{"compound": "SnMgBaTe3", "space_group": "No. 11", "system": "tin-119 Mössbauer spectra", "method": "r2SCAN+rVV10", "chemical isomer shift of tin relative to SnO2 or CaSnO3 [mm/s]": 3.69, "nuclear quadrupole splitting of Sn [mm/s]": 0.67, "zz component of the Sn electric-field-gradient tensor in its principal axis system [×10²¹ V/m²]": -8.01, "asymmetry parameter of the electric field gradient at Sn": 0.20}